Calculated properties

a film of SrBi2O4(100) on KYS2(10-14) was studied in r2SCAN+rVV10, where its ideal work of separation (W_sep) equals 0.38 J m-2, its shortest interatomic distance across the interface equals 2.30 Å and its interface dipole Δ equals -0.63 eV.
Fm-3m TiC(100) on P63/mmc Ti2AlC(0001) was studied in r2SCAN+rVV10, where its ideal work of separation (W_sep) equals 4.04 J m-2, its shortest interatomic distance across the interface equals 2.19 Å and its work function of the film minus that of the substrate equals -0.22 eV.
a film of InGaP2(100) [zincblende (110)] on Cu2GeSe3(010) was studied in r2SCAN+rVV10, where its ideal work of separation (W_sep) equals 1.55 J m-2, its shortest interatomic distance across the interface equals 2.21 Å and its interface dipole Δ equals -0.21 eV.
a film of InBi(102) on Nb2O5(100) was studied in r2SCAN+rVV10 (remark: this method failed a lab check: work of separation), where its ideal work of separation (W_sep) equals 0.37 J m-2.
a film of WTe2(001) on cubic GaN(110) was studied in r2SCAN+rVV10 (remark: this method failed a lab check: work of separation), where its ideal work of separation (W_sep) equals 0.43 J m-2.
F-43m ZnTe(110) on Fm-3m Na2Te(110) was studied in r2SCAN+rVV10, where its ideal work of separation (W_sep) equals 0.33 J m-2, its shortest interatomic distance across the interface equals 2.71 Å and its interface dipole Δ equals 1.14 eV.
Within r2SCAN+rVV10, a film of Nb3Sn(100) on ZrRu(100) is found to have an ideal work of separation (W_sep) of 4.43 J m-2, a shortest interatomic distance across the interface of 2.38 Å and a work function of the film minus that of the substrate of -0.34 eV.
a film of MoSi2(110) on LaPd3(111) was studied in r2SCAN+rVV10, where its ideal work of separation (W_sep) equals 2.77 J m-2, its shortest interatomic distance across the interface equals 2.40 Å and its work function of the film minus that of the substrate equals 0.46 eV.
a film of V3B4(112) on Bi2Se3(0001) was studied in r2SCAN+rVV10 (remark: this method failed a lab check: work of separation), where its ideal work of separation (W_sep) equals 1.10 J m-2.
Within r2SCAN+rVV10, a film of La2GeI2(0001) on SrTiO3(110) is found to have an ideal work of separation (W_sep) of 0.27 J m-2, a shortest interatomic distance across the interface of 3.33 Å and an interface dipole Δ of -0.15 eV.
P63mc BeO(10-10) on Pnnm FeAs2(010) was studied in r2SCAN+rVV10, where its ideal work of separation (W_sep) equals 0.35 J m-2, its shortest interatomic distance across the interface equals 2.51 Å and its interface dipole Δ equals -0.09 eV.
a film of Cu2ZnSiTe4(001) on AgAlS2(101) was studied in r2SCAN+rVV10, where its ideal work of separation (W_sep) equals 0.61 J m-2, its shortest interatomic distance across the interface equals 2.23 Å and its interface dipole Δ equals -0.58 eV.